{"compound": "Al(CH3)Br2* → Al(CH3)Br* + Br* on Mo(110)", "method": "harmonic transition-state theory on rev-vdW-DF2", "remark": "this method missed its lab check on barriers; a bond is so stretched that an adsorbate may be little more than its pieces; no saddle, as the path falls straight to the products; a reactant or product has no intact minimum; further bonds break past the saddle", "300 °C reverse rate constant per site at unit coverages, log10(k/s⁻¹)": 5.6}
{"compound": "gas-phase dissociative ionization e⁻ + SiBr(OMe) → Si(OMe) + Br⁺ + 2 e⁻", "method": "ωB97M-V//ωB97X-D3(BJ)", "remark": "not checked against measurements", "thermochemical threshold at 0 K [eV]": 15.68}